First-principles data

Compound  Space group  Functional  Result
Zr₃Te₄Cl₄  P3m1  r2SCAN+D4  exfoliation energy per unit area 10.4 meV/Å²
sodium oxide (Na₂O)  I4/mmm  HSE06  computed band gap 3.19 eV